PBE+D3(BJ)+U predicts that Mg2CdZn3S3Se3 [P31m] has a calculated band gap of 1.53 eV.

In the lab, BiOI (PbFCl type, P4/nmm) shows a band gap of 1.8 eV (approximate). HSE06@PBE gives bismuthyl iodide [Pnma] a calculated band gap of 2.80 eV.